Compound & Symmetry & System & Functional & Remark & Result \\
\hline
ordered Hf0.5Zr0.5O2 & #7 & defect pair of a substitutional yttrium impurity at the zirconium site and a vacancy on the oxygen sublattice, polar orthorhombic phase, Hf and Zr in alternate (001) planes, charge +2, spin 1/2, on the O site with 1 Hf and 2 Zr at a mean 2.11 Å, about C1 symmetry, nucleus: O with 2 Hf at 2.11 to 2.14 Å, 1 O at 2.30 Å and 1 Y at 2.35 Å, with the most spin & DD-PBE0 on HSE06 geometries & - & isotropic ¹⁷O hyperfine coupling a -51.9 MHz; axial ¹⁷O hyperfine coupling b (A∥ = a + 2b) -87.0 MHz; quadrupole coupling eQVzz/h of ¹⁷O -8.98 MHz; net spin on the atom (in its Voronoi cell) 0.551 electrons \\
non-crystalline Ga-Zn oxide of metal composition Ga:Zn = 1:5 & - & O atom (bonded to 4 Zn at 1.90 to 2.03 Å), melt-quench model no. 4, without defects & r²SCAN with semicore states & such values missed their lab check; a learned potential made the glass & quadrupole coupling C_Q of ¹⁷O 2.33 MHz \\
hydroxylated alpha-phase Al2O3 (0001) with 15.3 × 10¹⁴ bridging OH groups per cm² & - & C atom (in C4H10AlO2; bonded to 3 H and C; one of 2 alike) of the adsorbed product of the step O-AlMe(OiPr)* + H2O2 → O-Al(OMe)(OiPr)* + H2O (earlier: AlMe2(OiPr) monomer binds at O-H and loses Me as CH4), 0.73 nm⁻² coverage & HSE06 ΔSCF on r²SCAN+rVV10 geometries & its lab check passed, but had no case like this; the product may have lower forms & core-level C 1s binding energy (from the vacuum level of the adsorbate-free surface, calibrated to one measured line) 288.89 eV \\
RhAl (rhodium aluminide) & #221 & vacancy-assisted potassium migration, on the Rh sublattice, in a pair with one Rh vacancy & PBEsol on r²SCAN geometries & not checked against measurements; an upper bound; activation energies built on it missed their lab check & migration barrier (in all three dimensions) 3.29 eV; top of the highest hop in which the guest moves (above the lowest guest-vacancy pair) 0.63 eV \\
Si2CN4 & Aea2 & Mo on Si's site & DD-RSH-CAM & less sure for a partly filled d or f shell & transition level above valence band (+2/+1) 1.35 eV; transition level below conduction band (+2/+1) 6.10 eV; transition level above valence band (+1/0) 2.57 eV; transition level below conduction band (+1/0) 4.89 eV; transition level above valence band (0/-1) 4.50 eV; transition level below conduction band (0/-1) 2.95 eV \\
partially Cl-substituted Ge(110):H (one H per top Ge atom, 8.8 H nm⁻² exchanged for Cl) & - & removal of one surface atom as GeCl(g), periodic surface cell, 1.36 nm² in area & RPBE//r²SCAN+rVV10 & not checked against measurements; an upper bound & removal energy (at the easiest site found, with any ligands taken from the surface) 1.72 eV \\
bare hexagonal La2O3(0001) & - & ligand transfer O* + Hacac → O-H* + acac*, which hands acac to a top La atom (originally bonded to 6 O), 1.20 nm² cell & RPBE//r²SCAN+rVV10 & not checked against measurements & activation barrier (from the adsorbed state) 0.05 eV; transition-state energy (relative to the separated reactants) 0.22 eV; reverse barrier 0.35 eV; overall barrier (largest rise from any state to a later one) 0.22 eV \\
amorphous Ir65Ta35 (a-Ir65Ta35) & - & melted and then quenched & r²SCAN on PBEsol geometries & a learned potential made the glass & rough share of the projected density of states at the Fermi level (on Ir) 68 %; rough share of the projected density of states at the Fermi level (on Ta) 32 % \\
isolated Cl adatom on the bare InP(110) surface & - & - & GGA-PBEsol & the same calculation in r2SCAN+rVV10 missed its lab check on barriers & hopping diffusion barrier in the easiest direction 0.283 eV \\
CdTe (F-43m) with I replacing 1.56% of the Te atoms (2.3×10²⁰ cm⁻³) & - & periodic doping, neutral charge state, lattice vectors held at pristine r2SCAN+rVV10 values, SOC off & TASK on r²SCAN geometries & not checked against measurements & Fermi level above the conduction band edge (undoped host with as many electrons in jellium) 0.665 eV \\
wurtzite gallium(III) nitride & - & defect pair of a substitutional manganese impurity at the gallium site and a substitutional scandium impurity at the gallium site, charge +2, spin 1, about Cs symmetry, nucleus: Mn with 4 N at 1.78 to 1.81 Å, part of the defect and with the most spin & DD-PBE0 on HSE06 geometries & not checked against measurements & quadrupole coupling eQVzz/h of ⁵⁵Mn 7.31 MHz \\
amorphous 2:3:1 indium-gallium-zinc oxide & - & Ga atom (bonded to 4 O; 3.15 Å from the defect) at an O vacancy (charge 0; the missing O was bonded to 3 In; nearest metals In at 1.4 Å, In at 2.1 Å, In at 2.2 Å, Ga at 3.1 Å and Zn at 3.3 Å) & HSE06 on r²SCAN geometries & such values missed their lab check; a learned potential made the glass & quadrupole coupling C_Q of ⁷¹Ga -15.3 MHz \\
gaseous WH3F3 & - & - & ωB97X-D3(BJ) & - & dipole moment 1.42 D \\
anatase TiO2(001) with 7.0 O nm⁻² substituted by S, starting from the clean surface & - & periodic surface cell, 1.28 nm² in area & r²SCAN+rVV10 & the starting surface has a lower form & shift of the vacuum level from the unmodified surface (against the potential deep in the slab) 1.40 eV \\
SiO2(101) (α-cristobalite, 4.9 single silanols/nm²) & - & band of the antisymmetric Mo-Cl stretch of Cl bonded to Mo (the lower in wavenumber of 2 such; one mode per cell) at the reacting site after the step O-MoCl4* + SiH4 → O-MoHCl3* + SiH3Cl (earlier: MoCl5 binds at O-H and loses Cl as HCl), computational cell 1.6 nm² in area & r²SCAN+rVV10 & not checked against measurements; noisy force constants; the product may have lower forms; less sure, as it couples to atoms that were held & infrared intensity (per cell, field normal to the surface) 0.0 km/mol \\
intermediate in the gas-phase ligand metathesis In(CH3)Cl2 + Al(CH3)3 → In(CH3)2Cl + Al(CH3)2Cl & - & in the singlet state, with the new bonds and those yet to be cleaved & r²SCAN-D4//ωB97X-D3(BJ) & not checked against measurements & enthalpy at 298 K relative to the separated reactants -99.5 kJ/mol \\
an extra Ga atom in amorphous TiO2 & - & Fermi level at mid-gap & DD-PBE0 on r²SCAN geometries & not checked against measurements; a learned potential made the glass & most stable charge state 3 e \\
Co(CO)3(a) → Co(CO)2(a) + CO(a), CoAl(110), Al/Co termination & - & - & harmonic transition-state theory on RPBE//rev-vdW-DF2 & a ligand is bound by another atom than usual; may include the slab's own magnetism; an earlier saddle may be higher & log10 of the backward rate constant in s⁻¹ (300 °C, per site at unit coverages) 5.5 \\
hydroxylated monoclinic HfO2(-111), with 2.3 terminal OH and 2.3 bridging OH per nm² & - & surface Hf atom (bonded to 6 O, and to N of the adsorbate; 1.5 Å below the adsorbate-free surface's top heavy atom) beside the adsorbed product of the step O-H* + O-Zr(C5H5)(NMe2)2* → (O)2Zr(C5H5)(NMe2)* + HNMe2 (earlier: ZrCp(NMe2)3 binds at O-H and loses NMe2 as HNMe2), coverage 0.76 per nm² & PBEsol ΔSCF on r²SCAN+rVV10 geometries & its lab check passed, but had no case like this; the product may have lower forms; less sure for a transition metal in a compound & core-level Hf 4f7/2 binding-energy shift (relative to the substrate's own line) -0.10 eV \\
Y2Si2O7 (amorphous) & - & reaction Si-O + HF → Si-F + H-O of one molecule with one Si-O bond, lowest obtained in a survey of bonds of the same type & r²SCAN on r²SCAN+rVV10 geometries & the same calculation in r2SCAN+rVV10 missed its lab check on reaction energies; a learned potential made the glass; the search is unsure in glasses with a metal & reaction energy (from the free gas and the empty glass, negative if favourable) -1.29 eV \\
amorphous 4:1:1 indium-gallium-zinc oxide & - & In atom (bonded to 6 O; 3.90 Å from the defect) at an O vacancy holding one H (charge +1; as H on metal; the missing O was bonded to 4 In; nearest metals In at 2.1 Å, In at 2.3 Å, In at 2.5 Å, In at 2.6 Å and Ga at 3.3 Å) & r²SCAN & not checked against measurements; a learned potential made the glass; without the cell's charged background, about 0.2 eV higher per unit of positive charge; with the core hole its sign may differ & initial-state In 1s binding-energy shift (relative to its element's mean in the defect-free film) 0.42 eV; initial-state In 1s binding-energy shift (relative to the same atom without the defect) 0.17 eV \\
LaAlO3 (amorphous) & - & one H2O molecule, most favorable site in one cell, center to nearest glass atom 2.27 Å before insertion, shortest contact after insertion 1.53 Å for H–O & rev-vdW-DF2 on r²SCAN+rVV10 geometries & not checked against measurements; a learned potential made the glass; for the intact gas, which may also react with the glass & solution energy (from the free gas, negative if bound) -0.88 eV \\
reaction of Sn(CH3)4 with PH3 to form Sn(CH3)3(PH2) and CH4 in the gas phase & - & - & CCSD(T)//ωB97X-D3(BJ) & the same calculation in ωB97M-V missed its lab check on activation energies; its basis overbinds saddles with such heavy atoms, so the barrier is probably too low & activation enthalpy at 298 K (from separated reactants, singlet path) 231.9 kJ/mol \\
amorphous SiO2 (OH/Si = 1/6, modeled as Si36O75H6) & - & one CO2 molecule, at one cell's bottleneck, in a ring of 11 Si and 11 O atoms, centred 1.91 Å from the nearest atom of the undisturbed glass, closest contact O to H 2.18 Å, at the transition state & r²SCAN+rVV10 & the glass is a bond-switching model & Bader charge of the molecule -0.06 e; longest bond length in the molecule 1.169 Å; largest displacement of an atom of the glass 0.85 Å; strain energy of the glass 0.56 eV \\
clean (001) surface of Si0.25Ge0.75, 2×1-reconstructed & - & band of the antisymmetric C-H stretch of CH3 bonded to Si (2 modes per cell) at the reacting site after the step SiH3CH3(g) → SiH2CH3* + H* (at the two atoms of one dimer (bare Si and bare Si)), computational cell 2.5 nm² in area & GGA-PBEsol & the product may have lower forms & mean length of the stretching bonds 1.103 Å \\
O adatom on the Ru(10-15) surface with an initial O areal density of 11.8 nm⁻² & - & slab area 1.35 × 10⁻¹⁴ cm² per cell & rev-vdW-DF2 & this method missed its lab check on clean surfaces; the layer rearranges into a higher form than its reference, and a lower one may exist; the search may have missed a lower arrangement of the layer & formation energy (against H2O(g) and H2(g)) 0.94 eV; change in adsorption energy from the clean surface (positive if weaker) 1.72 eV \\
GeO2-covered Ge(001) & - & O atom (bonded to 2 Ge at 1.73 to 1.75 Å with an angle of 129°; 2.7 Å from the defect's centre; 4.0 Å into the amorphous GeO2 from the interface) at an O vacancy (charge 0; 1.5 Å into the amorphous GeO2 from the interface) in a stack & r²SCAN ΔSCF on HSE06 geometries & atoms' shifts narrowly missed their lab check; one small model of the interface & core-level O 1s binding-energy shift (relative to the same atom without the defect) -0.50 eV \\
reaction Si2H6* → 2 SiH3* on Ni/Si-terminated NiSi(111) precovered with 1.9 acac per nm² & - & 1.54 nm² cell, acac: acetylacetonate & r²SCAN+rVV10//rev-vdW-DF2 & not checked against measurements & reaction energy (each species adsorbed separately) -1.39 eV \\
SnS-type monolayer of SnSiS2 (Si and S above, Sn and S below) & - & with the ferroelectric distortion removed, ferroelectric-phase lattice kept & r²SCAN+rVV10 & not checked against measurements; the gap closes away from the polar form, so it's sensitive to the k-mesh & energy relative to the polar form 980.66 meV per 4-atom cell \\
non-crystalline Ga-Zn oxide of metal composition Ga:Zn = 1:1 & - & Ga atom (bonded to 4 O; 3.14 Å from the defect) at interstitial H (charge -1; as H on metal; nearest metals Zn at 1.7 Å, Zn at 1.7 Å, Ga at 3.1 Å, Ga at 3.2 Å and Ga at 3.4 Å) & LAK on r²SCAN geometries & such values missed their lab check; a learned potential made the glass; usually not the lowest form at this charge & quadrupole coupling C_Q of ⁷¹Ga 18.8 MHz \\
the transition state of the gas-phase protolysis Ta(CH3)3Cl2 + CH3C(O)OH → Ta(CH3C(O)O)(CH3)3Cl + HCl & - & singlet path & ωB97X-D3(BJ) & - & Ta-Cl distance (breaking bond) 2.93 Å; Ta-Cl Mayer bond order (breaking bond) 0.34; H-O distance (breaking bond) 1.41 Å; H-O Mayer bond order (breaking bond) 0.24; Ta-O distance (forming bond) 2.02 Å; Ta-O Mayer bond order (forming bond) 0.76 \\
the reaction CoH(PF3)4* → Co(PF3)4* + H* on Si-terminated CoSi2(111) precovered with 6.1 Si per nm² & - & 1.49 nm² cell & harmonic transition-state theory on optB88-vdW//rev-vdW-DF2 & the same calculation in rev-vdW-DF2 missed its lab check on clean surfaces' barriers; the barrier may be too low, as DFT didn't follow the whole path & log10 of the forward rate constant in s⁻¹ (200 °C) 9.1; log10 of the forward rate constant in s⁻¹ (300 °C) 9.7; log10 of the forward rate constant in s⁻¹ (400 °C) 10.1; log10 of the reaction probability per collision from the gas (300 °C) -0.5 \\